DFT results

Task: estimate the r2SCAN (on a learned potential's structures, which DFT didn't relax again where its forces were small, with any size correction from that potential's own relaxations) result for thallium niobate (R3m, rhombohedral) (ion: O, by: vacancy, directions: 3).
Answer: 3D percolation barrier for vacancy-mediated O migration 0.40 eV

Q: What does PBEsol give for Zr3Ta2Zn3C (P63/mcm, hexagonal)?
A: The volume is 16.1 Å^3/atom.